Calculated properties

- ZnHPTeO6 [P21]: r2SCAN+D4 formation energy -1.67 eV per atom
- SnGa$_2$BeP$_4$ [I$\bar{4}$]: DFT-r2SCAN formation energy -0.41 eV per atom
- NiGeO$_3$ [R$\bar{3}$]: DFT-r2SCAN formation energy -1.57 eV per atom
- InScO$_3$ [R$\bar{3}$]: HSE06+D3 formation energy -2.73 eV per atom
- GaZnBr$_3$ [P2$_1$/c]: DFT-r2SCAN formation energy -0.83 eV per atom
- CuNi$_5$Ge$_2$ [I4/mmm]: DFT-r2SCAN formation energy -0.20 eV per atom
- Ta$_4$B$_4$Sb [Immm]: DFT-r2SCAN formation energy -0.68 eV per atom
- AlRuFeV [F$\bar{4}$3m]: DFT-r2SCAN formation energy -0.47 eV per atom
- Sr2BiI [I41/amd]: r2SCAN+rVV10 formation energy -1.48 eV per atom
- orthorhombic TiNiSi [Pnma]: DFT-r2SCAN formation energy -0.87 eV per atom
- LiKSiAs$_2$ [Fddd]: DFT-r2SCAN formation energy -0.60 eV per atom
- Sn$_2$Zr$_{11}$N$_{10}$ [R$\bar{3}$m]: DFT-r2SCAN formation energy -1.72 eV per atom